## the gas-phase protolysis SiCl2(CH3)2 + HCl → SiCl3CH3 + CH4
transition-state theory with Eckart tunneling on ωB97M-V//ωB97X-D3(BJ) results
remark: this method missed its lab check on rates
log10(k∞/cm³ molecule⁻¹ s⁻¹) at 100 °C: -39.7
log10(k∞/cm³ molecule⁻¹ s⁻¹) at 200 °C: -34.1
log10(k∞/cm³ molecule⁻¹ s⁻¹) at 300 °C: -30.4
log10(k∞/cm³ molecule⁻¹ s⁻¹) at 400 °C: -27.9

## hexagonal La2O3 (P-3m1), vanadium substitutional on La, total magnetization (μB): 2 for q = 0, 3 for q = -1
DD-r²SCAN results
remark: from an extrapolated curve; such values missed their lab check
E_rel (q = -1, from the q = 0 geometry): 1.73 eV

## a-InZnO (In:Zn = 1:2), O atom (bonded to 1 In and 3 Zn; 2.96 Å from the defect) at an O vacancy (charge 0; the missing O was bonded to 2 In and 2 Zn; nearest metals In at 1.8 Å, Zn at 1.8 Å, Zn at 2.5 Å, In at 2.7 Å and Zn at 3.1 Å)
LAK on r²SCAN geometries results
remark: such values missed their lab check; a learned potential made the glass
¹⁷O C_Q: -3.31 MHz

## thermal ALD of MoSi2 on Si-terminated hexagonal MoSi2(10-11) from MoO2Br2, then Si2H6, doses: 10 Pa for 2 s then 100 Pa for 10 s, with 5 s purges
a mean-field microkinetic model on rev-vdW-DF2 (worse than guessing on published processes) results
remark: this model missed its lab check; some by-products' volatility is assumed; saturation is unsure, as dense layers rebuild the surface; no growth of MoSi2, with solid SiO2 favoured; that may be false, as this functional puts deposition too far uphill
net Mo gain per ALD cycle at a substrate temperature of 400 °C: 0.00 atoms/nm²
net Si gain per ALD cycle at a substrate temperature of 400 °C: 0.00 atoms/nm²